DFT results

crystal & symmetry & case & theory & remark & ΔE$_{sub}$ [eV] \\
\hline
Ga4GeSb2Te & I-42m & Bi substituting for Sb, 1 in 10 & PET-MAD-S 1.6+D3(BJ) (machine-learned potential) & - & 0.51 \\
Pt$_{2}$Al & No. 225 & Pt-site Cu, on 1 of 16 sublattice sites & HSE & - & 1.24 \\
SrCuAs & No. 109 & Sr-site Lu, on 1 of 10 sublattice sites & r²SCAN & - & 0.51 \\
Ni$_{6}$SnSe$_{2}$ & No. 8 & Sn-site Bi, on 1 of 4 sublattice sites & SOGGA & doubtful: it includes the strain energy of another functional's geometry & 1.58 \\
MgAg$_{2}$GeS$_{4}$ & No. 82 & Ge-site Sn, on 1 of 5 sublattice sites & r²SCAN+rVV10 & - & -0.08 \\
GdNi2 & Fd-3m & La substituting for Gd, 1 in 8 & HSE & - & 0.22 \\
Cd4SSeTe2 & Amm2 & I substituting for Se, 1 in 4 & GGA-PBEsol & - & 0.61 \\
TiCr$_{2}$ & No. 227 & Ti-site Ta, on 1 of 8 sublattice sites & AM05 & doubtful: it includes the strain energy of another functional's geometry & -0.21 \\
δ-Pd2Al3 & P-3m1 & Sn substituting for Pd, 1 in 18 & r²SCAN+SOC & doubtful: it includes the strain energy of another functional's geometry & 3.11 \\
Sr$_{2}$MnPt$_{7}$P$_{3}$ & No. 22 & P-site S (4-fold site), on 1 of 6 sublattice sites & r²SCAN+rVV10 & doubtful: it includes the strain energy of another functional's geometry & -0.17 \\
In$_{4}$P$_{3}$As & No. 25 & As-site Sn, on 1 of 4 sublattice sites & r²SCAN & - & 1.90 \\
Sr$_{3}$Ag$_{11}$ & No. 12 & Sr-site Ca (16-fold site), on 1 of 6 sublattice sites & PET-MAD-S 1.6 (machine-learned potential) & - & 0.05 \\
chalcopyrite magnesium germanium phosphide & - & Mg-site Rh, on 1 of 8 sublattice sites & LDA & doubtful: it includes the strain energy of another functional's geometry & 1.09 \\
V$_{2}$CrGaO$_{6}$ & No. 146 & vanadium-site Mn (site 1 of 2), on 1 of 8 sublattice sites & r²SCAN & - & 1.30 \\
TiRuFeAl & No. 216 & Ru-site Cu, on 1 of 8 sublattice sites & r²SCAN & doubtful: it includes the strain energy of another functional's geometry & 0.90 \\
Ti$_{2}$Ir$_{6}$B & No. 225 & Ti-site vanadium, on 1 of 8 sublattice sites & r²SCAN & - & 1.83 \\
L12 AuCu$_{3}$ & No. 221 & Au-site Y, on 1 of 8 sublattice sites & GGA-PBEsol & doubtful & 0.29 \\
dihafnium silicide & No. 140 & Si-site Be, on 1 of 8 sublattice sites & r²SCAN & - & 2.09 \\
Zn$_{3}$In$_{2}$Se$_{6}$ & No. 146 & Se-site S (site 1 of 4), on 1 of 18 sublattice sites & GGA-PBEsol & - & -0.16 \\
TiMnO$_{4}$ & No. 14 & O-site P (next to 1 Mn and 2 Ti), on 1 of 24 sublattice sites & r²SCAN+rVV10 & - & 3.67 \\
Zr$_{5}$Sn$_{3}$P & No. 193 & Sn-site Cd, on 1 of 12 sublattice sites & PET-OMat-S (machine-learned potential) & - & 1.35 \\
Mn$_{3}$SnGe$_{2}$ & No. 191 & Sn-site Pb, on 1 of 6 sublattice sites & GGA-PBEsol & - & 0.77 \\
HgZn$_{5}$S$_{6}$ & No. 156 & S-site Cl (site 5 of 6), on 1 of 24 sublattice sites & r²SCAN & - & 1.23 \\
In$_{3}$NPAs & No. 8 & P-site S (site 1 of 2), on 1 of 6 sublattice sites & r²SCAN & - & -0.37 \\
Si8CGe7 & Pm & Sn substituting for Si (site 3 of 8), 1 in 16 & HSE & - & 0.92 \\
ZrNbMn$_{2}$ & No. 225 & Nb-site Ta, on 1 of 8 sublattice sites & BEEF-vdW & doubtful: it includes the strain energy of another functional's geometry & -0.19 \\
Sn2GeTe4 & P-1 & Sb substituting for Sn, 1 in 10 & GGA-PBEsol & - & 0.32 \\
Ca$_{2}$NiZn$_{7}$ & No. 21 & Zn-site Au (site 2 of 5), on 1 of 21 sublattice sites & PET-OMat-S (machine-learned potential) & - & -0.52 \\
Ba$_{2}$SrTaO$_{6}$ & No. 14 & Sr-site Na, on 1 of 4 sublattice sites & GGA-PBEsol & - & 4.38 \\
VNi$_{2}$Zn & No. 123 & Zn-site Hg, on 1 of 8 sublattice sites & OFR2 & doubtful: it includes the strain energy of another functional's geometry & 1.40 \\
Cu$_{3}$AsSe$_{4}$ & No. 215 & Se-site Br, on 1 of 16 sublattice sites & GGA-PBEsol & - & -0.31 \\
In$_{3}$Al$_{2}$P$_{3}$Sb$_{2}$ & No. 8 & P-site N (site 3 of 3), on 1 of 9 sublattice sites & r²SCAN & - & 0.72 \\